DFT results

## IrAsTe (P213)
DD-r2SCANH with spin-orbit coupling results
calculated band gap: 1.28 eV

## hexagonal CuLi₂As (P6₃/mmc)
rev-vdW-DF2 results
energy of formation: -0.54 eV per atom

## TiO2 (C2/m)
HSE06 results
calculated least direct gap: 4.12 eV
density: 3.75 g/cm³
energy above competing phases: 31 meV/atom
observed: TiO2 (anatase, I41/amd): smallest direct gap = 3.5 eV; TiO2 (rutile, P42/mnm): density = 4.26 g/cm³ (specific gravity)

## trigonal Be₂TiC₂ (P3̄m1), Hᵢ
r²SCAN results
binding energy of one added H atom: -1.00 eV
volume that one added H atom takes up: 2.9 Å³
change of the cell's net moment with one H atom added: 0.00 μB